First-principles data

Formula; Symmetry; System; experiment; Functional; Remark; Result
LiNbO3 (lithium niobate); Pna21, no. 33; -; LiNbO3 (R3c): shear modulus = 68 GPa, Young's modulus = 170 GPa; r2SCAN; -; "elastic shear modulus 60 GPa; tensile modulus 140 GPa"
Cs4Ba3Bi(CO3)4SeF3; Pmm2; -; -; HSE06; -; calculated band gap 1.50 eV
Zr5N6; C2/m, no. 12; -; -; r2SCAN, for the best-conducting or the mean polarisation; -; lowest plasmon energy ħω_p (highest-conductivity or averaged polarization) 1.95 eV
Al6WO12; R-3, no. 148; -; -; HSE06; -; calculated band gap 4.28 eV
KYHf2N4; R-3m, no. 166; temperature: 300; -; HSE06; -; HSE06 lattice thermal conductivity κ_lat in the c direction at 300 K from the phonon Boltzmann equation 4.26 W/(m K)
Al3SnGeSb3; R3m, no. 160; temperature: 300; -; r2SCAN+rVV10; -; κph ∥ c (300 K, BTE, r2SCAN) 25.67 W/(m K)
PtGeTe; Pca21, no. 29; -; -; PBEsol; -; "elastic shear modulus 68 GPa; tensile modulus 174 GPa"
Bi4TaV3O16; P2, no. 3; -; -; r2SCAN+U; -; compression modulus 97 GPa
KNbO2; P63/mmc, no. 194; -; -; r2SCAN+rVV10; -; net magnetization 0.00 μB/atom
Ta3Ru; Fm-3m; -; -; r2SCAN; -; net magnetization 0.00 μB/atom
KMnSe2; R-3m, no. 166; -; -; r2SCAN; -; ΔEf -1.02 eV atom⁻¹
MgAl3; P4/mmm; (110) surface; -; r2SCAN; -; surface energy per unit area 0.91 J m-2
LaTi(BO3)2; P-1, no. 2; -; -; r2SCAN+U; -; compression modulus 148 GPa
Cu2(BF4)F3; P-1, no. 2; -; -; r2SCAN+U+rVV10; -; cell volume per atom 12.2 Å³/atom
Zn3Sn2P4Te; F222; (103) surface; -; r2SCAN+rVV10; -; VBM depth below vacuum 5.35 eV
AuSbTe; C2/m, no. 12; (11-1) face; -; r2SCAN+rVV10; -; work function 4.67 eV
Zn2VN3; Cmc21; (100) surface; -; r2SCAN; -; surface energy per unit area 1.15 J m-2
Ti3O2NF3; Cmmm, no. 65; -; -; r2SCAN; -; "D_calc 4.25 g/cc; signed distance to the hull of all other phases (positive above) 43 meV atom⁻¹; cohesive energy (E_coh) 6.14 eV atom⁻¹; total density of states (TDOS) at EF 0.27 per eV per atom"
AlIrTeO6; P42nm, no. 102; temperature: 300; -; Boltzmann equation in r2SCAN; -; "average lattice thermal conductivity at 300 K (r2SCAN) 29.9 W/(m K); lowest principal lattice thermal conductivity at 300 K from the phonon Boltzmann equation with r2SCAN force constants 27.97 W/(m K); ratio of maximum to minimum directional lattice thermal conductivity at 300 K from the Boltzmann transport equation with the r2SCAN functional 1.21; average frequency-normalised phonon linewidth at 300 K (Boltzmann transport, r2SCAN) 0.70 %; fractional contribution of intermode tunnelling to κph at T = 300 K from the phonon Boltzmann equation in r2SCAN 0.86 %"
Zn4SeS3; R3m, no. 160; temperature: 300, mass of: Se, mass: 32.1; -; Boltzmann equation in the hybrid HSE06, with Se's mass set to 32.1; -; "direction-averaged lattice thermal conductivity κ_lat at 300 K from the HSE06 phonon BTE with one element's atomic mass altered 27.86 W/(m K); largest principal value of the HSE06 BTE lattice thermal conductivity tensor at 300 K after mass substitution on one element 28.15 W/(m K); lowest directional κL at 300 K from the HSE06 phonon Boltzmann transport equation with one element's mass modified 27.29 W/(m K); phonon thermal conductivity anisotropy (highest/lowest direction) at 300 K from the Boltzmann equation in HSE06, with mass substitution on one element 1.03; mean lattice thermal conductivity κl at 300 K from HSE06 Boltzmann transport, with all elements monoisotopic and one assigned a different mass 30.16 W/(m K); mean relative phonon linewidth at 300 K (BTE, HSE06, one element's mass changed) 1.90 %"
MgZn3O4; Pmn21, no. 31; -; -; r2SCAN; -; "D_calc 5.00 g/cc; signed distance to the hull of all other phases (positive above) 24 meV atom⁻¹; cohesive energy (E_coh) 4.13 eV atom⁻¹"
CdO2; Pbca; -; -; r2SCAN; -; "D_calc 6.35 g/cc; cohesive energy (E_coh) 2.91 eV atom⁻¹"
Sc2O; Pn-3m, no. 224; -; -; r2SCAN; -; net magnetization 0.00 μB/atom
Si3P3H; Pnma, no. 62; -; -; r2SCAN, of the electrons alone, at long wavelengths; -; "optical anisotropy Δn 0.592; RI 2.619"
BeZn3Al4Sb4Te4; Pm, no. 6; wavelength: 248; -; HSE06 with independent particles, at long wavelengths; -; "n(0) (HSE06, IPA) 2.86; static birefringence Δn (HSE06, IPA) 0.021"
NaAuSb2; Pna21, no. 33; -; -; HSE06; -; "calculated lowest direct bandgap 0.46 eV; D_calc 7.16 g/cc; signed distance to the hull of all other phases (positive above) 36 meV atom⁻¹"
Sr2TiVO6; I4/mmm, no. 139; -; -; r2SCAN+U; -; cell volume per atom 11.7 Å³/atom
ZrSnSi2Se6; P-31c; start: r²SCAN, carriers: holes; -; G0W0 from r2SCAN, with spin-orbit coupling where it matters, averaged at 300 K, over all directions; -; ⟨mh*⟩ (G₀W₀) 0.98 m0
ZnSi4C3N2; I-4m2, no. 119; -; -; r2SCAN; -; "D_calc 3.90 g/cc; cohesive energy (E_coh) 5.77 eV atom⁻¹"
Ca2SnGeTe4; Cm; -; -; r2SCAN; -; "D_calc 5.05 g/cc; signed distance to the hull of all other phases (positive above) 27 meV atom⁻¹; cohesive energy (E_coh) 3.57 eV atom⁻¹"
Co3Sn3Ge3IrTe6; R-3, no. 148; (10-11) face, non-spin-polarized; -; r2SCAN; may be polar; surface energy per unit area 0.71 J m-2
B2PN; I-42d, no. 122; -; -; r2SCAN; -; "elastic shear modulus 235 GPa; tensile modulus 533 GPa"